{"formula": "Fr4CdNi3F12", "sg": "#166", "xc": "r2SCAN+U", "field gradient Vzz (Cd) [×10²¹ V/m²]": 2.67, "field gradient's asymmetry (Cd)": 0.00}
{"formula": "EuGeBr4", "sg": "#5", "xc": "r2SCAN+rVV10", "field gradient Vzz (Eu) [×10²¹ V/m²]": 6.11, "field gradient's asymmetry (Eu)": 0.17, "quadrupole coupling size (Eu) [MHz]": 133, "highest NQR line (Eu) [MHz]": 39.8, "field gradient Vzz (Ge) [×10²¹ V/m²]": 3.08, "field gradient's asymmetry (Ge)": 0.97}
{"formula": "LiCaCoH6", "sg": "#216", "xc": "r2SCAN", "field gradient Vzz (Li) [×10²¹ V/m²]": 0.00, "field gradient Vzz (Ca) [×10²¹ V/m²]": 0.00, "field gradient Vzz (Co) [×10²¹ V/m²]": 0.00, "field gradient Vzz (H) [×10²¹ V/m²]": 1.00, "field gradient's asymmetry (H)": 0.33, "quadrupole coupling size (H) [MHz]": 0.069}
{"formula": "YMnSiN", "sg": "#129", "xc": "r2SCAN", "field gradient Vzz (Y) [×10²¹ V/m²]": -7.84, "field gradient's asymmetry (Y)": 0.03, "field gradient Vzz (Mn) [×10²¹ V/m²]": -2.31, "field gradient's asymmetry (Mn)": 0.44, "quadrupole coupling size (Mn) [MHz]": 18.4, "highest NQR line (Mn) [MHz]": 5.34}
{"formula": "BaCa2ZnO4", "sg": "Cmcm", "xc": "r2SCAN", "field gradient Vzz (Ba) [×10²¹ V/m²]": -5.76, "field gradient's asymmetry (Ba)": 0.93, "quadrupole coupling size (Ba) [MHz]": 32.9, "highest NQR line (Ba) [MHz]": 18.7, "field gradient Vzz (Ca) [×10²¹ V/m²]": 1.25, "field gradient's asymmetry (Ca)": 0.12}
{"formula": "TaRu5", "sg": "P-62m", "xc": "r2SCAN", "field gradient Vzz (Ta) [×10²¹ V/m²]": -2.46, "field gradient's asymmetry (Ta)": 0.00, "quadrupole coupling size (Ta) [MHz]": 189, "highest NQR line (Ta) [MHz]": 40.5}
{"formula": "La2Cu4InSn3", "sg": "#115", "xc": "r2SCAN", "field gradient Vzz (La) [×10²¹ V/m²]": 5.20, "field gradient's asymmetry (La)": 0.44, "quadrupole coupling size (La) [MHz]": 25.9, "highest NQR line (La) [MHz]": 5.44, "field gradient Vzz (In) [×10²¹ V/m²]": -13.0, "field gradient's asymmetry (In)": 0.00}
{"formula": "LaZn5Al7", "sg": "#44", "xc": "r2SCAN", "field gradient Vzz (La) [×10²¹ V/m²]": 1.02, "field gradient's asymmetry (La)": 0.77, "quadrupole coupling size (La) [MHz]": 5.09, "highest NQR line (La) [MHz]": 1.02}